compound & symmetry & functional & MAE/V [MJ/m³] & magnetic anisotropy energy (MAE) [meV per magnetic atom] \\
\hline
V$_{2}$FeCo & P4/mmm & r2SCAN + SOC & -0.41 & -0.031 \\
Ta$_{5}$CrMn$_{4}$ & P4/mmm & r2SCAN + SOC & 0.090 & 0.080 \\